Calculated properties

## Ti2C (space group Fd-3m), As substituting for Ti, 1 in 32
PET-MAD-S 1.6 (machine-learned potential) results
substitution energy E_sub: 2.73 eV

## La2AsSe (space group Pmmn), neutral lanthanum-site vacancy (next to 2 As and 4 Se), 32-site supercell
r2SCAN results
mean density of states in a window of roughly ±0.4 eV centred on EF: 0.318 states/eV per atom

## Sc3In2AlN6 (space group P2/m), neutral In vacancy, 24-atom cell, from the pure elements
LDA results
remark: doubtful: it includes the strain energy of another functional's geometry
formation enthalpy: 4.68 eV

## Pd3Pt4Ir (space group I4/mmm), (100) slab, t_film = 9.7 Å
BEEF-vdW results
WF: 5.59 eV

## Pd6La2P (space group R-3m), (0001) slab, t_film = 5.7 Å
rev-vdW-DF2 results
mean density of states in a window of roughly ±0.2 eV centred on EF: 0.510 states/eV per atom

## Ca2Ir4InGe3 (space group C222), Pt substituting for Ir (site 1 of 3), 1 in 12
BLYP results
mean density of states in a window of roughly ±0.4 eV centred on EF: 0.446 states/eV per atom

## orthorhombic antimony selenide (space group Pnma), sheet, 2-layer slab
LDA results
cleaving energy: 0.37 J/m^2

## Cu3La3Mg3As2P4 (space group Cm)
HSE06 results
remark: doubtful
electron effective mass: 0.48 m₀